{"formula": "Zr2AuAl2", "sg": "C2/m", "xc": "DFT (r2SCAN)", "energy of formation [eV per atom]": -0.61}
{"formula": "AlCu4Si", "sg": "Cmcm, orthorhombic", "xc": "DFT (r2SCAN)", "energy of formation [eV per atom]": -0.07}
{"formula": "Cl6LaLiPb", "sg": "P-31c, trigonal", "xc": "r2SCAN+rVV10", "energy of formation [eV per atom]": -2.15}
{"formula": "MoO11P3Pb2", "sg": "P2_1/c, monoclinic", "xc": "r2SCAN+U", "energy of formation [eV per atom]": -2.29}
{"formula": "CrGeZr", "sg": "P-62m, hexagonal", "xc": "DFT (r2SCAN)", "energy of formation [eV per atom]": -0.54}
{"formula": "BaLiSbSe3", "sg": "Pbam, orthorhombic", "xc": "r2SCAN+rVV10", "energy of formation [eV per atom]": -1.31}
{"formula": "F12RuTl6", "sg": "P-1, triclinic", "xc": "DFT (r2SCAN)", "energy of formation [eV per atom]": -1.98}
{"formula": "B3Cr3Ir", "sg": "Cmcm, orthorhombic", "xc": "DFT (r2SCAN)", "energy of formation [eV per atom]": -0.29}
{"formula": "CuPd6Se2", "sg": "Fmmm, orthorhombic", "xc": "DFT (r2SCAN)", "energy of formation [eV per atom]": -0.12}
{"formula": "Cu2SnY", "sg": "P6_3/mmc, hexagonal", "xc": "DFT (r2SCAN)", "energy of formation [eV per atom]": -0.43}
{"formula": "CuLaNi", "sg": "P-6m2, hexagonal", "xc": "DFT (r2SCAN)", "energy of formation [eV per atom]": -0.22}
{"formula": "Li2ZrP2", "sg": "P-3m1", "xc": "DFT (r2SCAN)", "energy of formation [eV per atom]": -1.09}